At the HSE06 level, a Si dangling bond (backed by two C and one N) with added SH near the interface of nitrided SiO2 on 4H-SiC(11-20) (0.7 Å into the 4H-SiC from interface 2) (remark: one site in one model; one charge is only metastable; a lower structure may be missing; this method missed its lab check) shows an ε(+1/0) − E_VBM, 4H-SiC of -0.26 eV.